Computed values

compound	space group	method	electronic DOS in a window of about ±0.2 eV centered on the Fermi energy [states/eV per atom]
tetragonal Si4C	I-4m2	DFT (r2SCAN)	0.076